r2SCAN on HSE06 geometries predicts that the Va_Ga-Va_N complex in GaN (charge +3, spin 3/2, about Cs symmetry, nucleus: Ga with 4 N at 1.93 to 1.94 Å, 1.94 Å from the atom with the most spin, mean of 2 alike, the lower in isotropic coupling's size of 2 such) (remark: a state with opposed spins is lower; the ground state is unsure; the isotropic part lacks core polarization; in a test radical the isotropic part was over 25% off the all-electron value) has a gallium-69 contact hyperfine constant of -35.4 MHz and a dipolar hyperfine coupling T(⁶⁹Ga) (A∥ = A_iso + 2T) of 1.21 MHz.
r2SCAN on HSE06 geometries predicts that the N_O-Va_O complex in monoclinic Ga2O3 (charge +2, spin 1/2, on the O site with 4 Ga at a mean 2.01 Å and the O site with 3 Ga at a mean 1.87 Å, about C1 symmetry, nucleus: Ga with 3 O at 1.83 to 1.87 Å and 1 N at 1.90 Å, 1.9 Å from the atom with the most spin) (remark: the isotropic part lacks core polarization; in a test radical the isotropic part was over 25% off the all-electron value) has a gallium-69 contact hyperfine constant of -124 MHz and a dipolar hyperfine coupling T(⁶⁹Ga) (A∥ = A_iso + 2T) of 3.01 MHz.
r2SCAN on HSE06 geometries gives the Si_Ga-Va_Zn complex in InGaZnO4 (P2/m, no. 10) (Ga and Zn ordered in rows, charge 0, spin 1/2, about C1 symmetry, nucleus: Ga with 4 O at 1.83 to 1.88 Å, 2.45 Å from the atom with the most spin) (remark: this charge is never the stable one; the isotropic part lacks core polarization; in a test radical the isotropic part was over 25% off the all-electron value) a gallium-69 contact hyperfine constant of -49.9 MHz and a dipolar hyperfine coupling T(⁶⁹Ga) (A∥ = A_iso + 2T) of 0.85 MHz.